crystal  system  method  reaction entropy ΔSr (298 K, 1 bar) [J/(mol K)]  zero-point energy difference (products minus reactants) [kJ/mol]
gas-phase silylation Co(acac)2 + Si2H6 → Co(SiH3)(acac) + SiH3OC(CH3)(CHC(CH3)(O))  acac: acetylacetonate  ωB97X-D3(BJ)  41.9  3.2